Calculated properties

According to r2SCAN+rVV10, a surface S atom (bonded to Ge, and to In of the adsorbate; accepting an H bond from S; 0.1 Å below the adsorbate-free surface's top heavy atom) beside the adsorbed product of the step S-H* + InMe3 → S-InMe2* + CH4 on Ge(100)-(2×1) slab with one SH at the same end of every dimer in a row and one H at the opposite end (coverage 0.78 per nm²) (remark: the product may have lower forms) has an internuclear distance of the sulfur-germanium bond of 2.20 Å, a S–In bond length to the adsorbate of 2.51 Å and a H···A hydrogen-bond length (accepted from S) of 2.69 Å.